Within r2SCAN, ThCe5N6 (C2/m, #12) is found to have a nearest neighbours (Th–N) of 2.53 Å and a nearest neighbours (Ce–N) of 2.55 Å.